We ran DFT-LDA on a 2D slab of monoclinic Br₂NbS₂ (space group C2/m, #12) (2 layers) and found that its EA is 4.28 eV.
We ran r2SCAN meta-GGA on the (100) surface of CsAlCl4 (space group Pnma) (5.8 Å film) and found that its EA is 1.45 eV.
When a (1 0 0) slab of tetragonal PbSe₅Sr₄ (space group I4/m, #87) (9.8 Å film) is calculated with HSE06 hybrid DFT, the EA is 2.01 eV.
We ran DFT (PBEsol) on a (1 0 0) slab of orthorhombic Al₄As₄GaP (space group Imm2, #44) (4.0 Å film) and found that its EA is 3.76 eV.
When a (0 0 1) slab of orthorhombic In₂O₅V (space group Cmcm, #63) (15.4 Å film) is calculated with r2SCAN meta-GGA, the EA is 5.19 eV.
When the (11-20) surface of MgTiN2 (space group R-3m) (10.5 Å film) is calculated with r2SCAN meta-GGA, the EA is 3.33 eV.
When a (1 0 0) slab of tetragonal AsAuO₄ (space group I4̄, #82) (9.0 Å film) is calculated with DFT (PBEsol), the EA is 6.15 eV.
When the (101) surface of Tl2SeBr6 (space group I4/m) (17.7 Å film) is calculated with DFT-LDA, the EA is 5.01 eV.
When a (1 0 0) slab of tetragonal AgNa₂O₄P (space group I4̄2m, #121) (12.1 Å film) is calculated with HLE17, the EA is 4.40 eV.
We ran HSE06@PBE on a 2D slab of monoclinic MoS₃TeW (space group Cm, #8) (2 layers) (remark: doubtful) and found that its EA is 5.07 eV.
We ran HISS+SOC on the (100) surface of Sr2Ca2SbBiO (space group I4mm) (9.5 Å film) and found that its EA is 2.46 eV.
We ran DFT (PBEsol) on the (100) surface of La5PAs4 (space group Immm) (4.3 Å film) and found that its EA is 2.59 eV.
When the (111) surface of Cs2PoI6 (space group Fm-3m) (13.5 Å film) is calculated with BLYP+D3(BJ), the EA is 3.96 eV.
When the (010) surface of MgHg4Te5 (space group R3m) (9.2 Å film) is calculated with r2SCAN meta-GGA, the EA is 4.08 eV.
We ran DFT-LDA on the (11-20) surface of CuGaTe2 (space group P3m1) (8.5 Å film) and found that its EA is 4.38 eV.
When a (0 1 0) slab of orthorhombic InN₃Sc₂ (space group Pmmn, #59) (9.1 Å film) is calculated with HSE06 hybrid DFT, the EA is 2.21 eV.